DFT results

Crystal & Space group & Case & Method & Remark & Formation enthalpy [eV] \\
\hline
monoclinic TiIrSi$_{2}$ & P2$_{1}$/m & neutral $\mathrm{V_{Ti}}$ defect, 32-atom cell, from the pure elements & DFT (PBEsol) & - & 1.3 \\
monoclinic MgCdZnO$_{3}$ & Cm & neutral $\mathrm{V_{Cd}}$ defect (site 2 of 2), 36-atom cell, from the pure elements & PBE+D3 & doubtful: it includes the strain energy of another functional's geometry & 5.4 \\
tetragonal BST 50/50 & I4mm & neutral $\mathrm{O_{i}}$ defect, 30-atom cell, from the pure elements & AM05 & doubtful: it includes the strain energy of another functional's geometry & 1.6 \\
trigonal B$_{2}$NP & P3m1 & neutral $\mathrm{P_{B}}$ defect (3-fold site), 36-atom cell, from the pure elements & PET-OMat-S (machine-learned potential) & - & 2.7 \\
hexagonal AgAl & P-6m2 & neutral $\mathrm{V_{Ag}}$ defect, under +0.8% of biaxial strain in the (0001) plane, 36-atom cell, Ag-rich & DFT-LDA & doubtful: it includes the strain energy of another functional's geometry & 0.7 \\
InGa5As6 & Pmm2 & neutral As vacancy (site 3 of 4), 24-atom cell, from the pure elements & PBE+D3 & doubtful: it includes the strain energy of another functional's geometry & 2.4 \\
AuGa2 & Fm-3m & neutral Ga-on-Au antisite, 24-atom cell, Ga-rich & DFT (r2SCAN) & - & 0.1 \\
GeBi$_{2}$Te$_{4}$ & - & neutral $\mathrm{Bi_{Ge}}$ defect in a sheet, under +3% of biaxial strain in its plane, 28-atom cell, from the pure elements & DFT (PBE) & - & -0.3 \\
hexagonal BaAlGe & P-6m2 & neutral $\mathrm{V_{Ge}}$ defect, 24-atom cell, from the pure elements & DFT (r2SCAN) & - & 2.6 \\
cubic trigermanium tetranitride & I-43d & neutral $\mathrm{F_{i}}$ defect, 28-atom cell, N-rich & DFT (PBE) & - & 1.1 \\
MgPb3Se4 & R-3m & neutral Pb vacancy (site 2 of 2), 32-atom cell, from the pure elements & DFT (r2SCAN) & - & 2.3 \\
WMoB4 & P-3m1 & neutral B vacancy (site 4 of 4), 48-atom cell, from the pure elements & DFT (PBEsol) & - & 0.4 \\
monoclinic GaAl$_{5}$N$_{6}$ & Cm & neutral $\mathrm{Ga_{Al}}$ defect (site 3 of 5), 36-atom cell, from the pure elements & DFT (PBE) & - & 1.9 \\
tetragonal ZrTiH$_{2}$ & P-4m2 & neutral $\mathrm{V_{Zr}}$ defect, 32-atom cell, from the pure elements & DFT (PBE) & - & 2.8 \\
trigonal Ga$_{3}$Al$_{3}$PSb$_{5}$ & P3m1 & neutral $\mathrm{V_{Ga}}$ defect (site 2 of 3), 36-atom cell, from the pure elements & DFT (PBEsol) & doubtful: it includes the strain energy of another functional's geometry & 1.7 \\
rhombohedral Al$_{2}$PAs & R3m & neutral $\mathrm{Al_{As}}$ defect, under +1.2% of biaxial strain in the (0001) plane ({111} on the underlying cubic axes), 28-atom cell, from the pure elements & DFT (PBEsol) & - & 3.9 \\
Zn2SeTe & R3m & neutral Se vacancy, 28-atom cell, from the pure elements & MACE-MPA-0 (machine-learned potential) & - & 3.3 \\
WMoS$_{4}$ & - & neutral $\mathrm{W_{Mo}}$ defect in a sheet, 36-atom cell, from the pure elements & DFT (r2SCAN) & - & 0.2 \\
tetragonal CaCrF$_{4}$ & I4/mcm & neutral $\mathrm{V_{Cr}}$ defect, 24-atom cell, from the pure elements & DFT (r2SCAN) & doubtful & 2.3 \\
orthorhombic SiGeO$_{4}$ & Cmmm & neutral $\mathrm{Si_{Ge}}$ defect, 24-atom cell, from the pure elements & DFT-LDA & doubtful: it includes the strain energy of another functional's geometry & -2.7 \\
MgZnF4 & Cmmm & neutral Zn vacancy, under -2% of biaxial strain in the (001) plane ({001} on the underlying tetragonal axes), 24-atom cell, from the pure elements & DFT (PBE) & - & 8.4 \\
hexagonal BeTiB & P-6m2 & neutral $\mathrm{Ti_{Be}}$ defect, 24-atom cell, from the pure elements & DFT (PBEsol) & doubtful: it includes the strain energy of another functional's geometry & 2.9 \\
trigonal In$_{3}$GaSe$_{4}$ & P3m1 & neutral $\mathrm{In_{Ga}}$ defect (site 2 of 2), 48-atom cell, from the pure elements & PBE+D3(BJ) & - & 0.0 \\
trigonal SnPt$_{3}$S$_{2}$Se$_{6}$ & P3m1 & neutral $\mathrm{V_{S}}$ defect (next to 3 Sn), 36-atom cell, from the pure elements & r2SCAN+D3(BJ) & - & 1.8 \\
cubic SiSn & F-43m & neutral $\mathrm{V_{Si}}$ defect, 32-atom cell, Sn-rich & DFT (PBE) & doubtful: it includes the strain energy of another functional's geometry & 1.8 \\
trigonal SnSi$_{3}$Ge$_{4}$ & P3m1 & neutral $\mathrm{V_{Si}}$ defect (next to 4 Si), 32-atom cell, from the pure elements & DFT (PBEsol) & doubtful: it includes the strain energy of another functional's geometry & 2.4 \\
rhombohedral YSc$_{2}$AlN$_{4}$ & R3m & neutral $\mathrm{V_{Sc}}$ defect (site 2 of 2), 32-atom cell, from the pure elements & SevenNet-0+D3(BJ) (machine-learned potential) & - & 8.8 \\
theta-tantalum(III) nitride & P-6m2 & neutral $\mathrm{H_{i}}$ defect, 36-atom cell, Ta-rich & DFT (PBEsol) & - & 1.0 \\
tetragonal SnSiC$_{2}$ & P-4m2 & neutral $\mathrm{C_{Si}}$ defect, 32-atom cell, from the pure elements & DFT (PBE) & - & 4.7 \\
hexagonal ZrWAlC & P-6m2 & neutral $\mathrm{V_{Zr}}$ defect, 32-atom cell, from the pure elements & DFT (r2SCAN) & doubtful: it includes the strain energy of another functional's geometry & 3.8 \\
TiSi5C6 & P3m1 & neutral C vacancy (site 5 of 6), 48-atom cell, from the pure elements & PET-OMat-S (machine-learned potential) & - & 3.0 \\
rhombohedral InGaAsBi & R3m & neutral $\mathrm{As_{Bi}}$ defect, 28-atom cell, from the pure elements & DFT (PBE) & - & -0.5 \\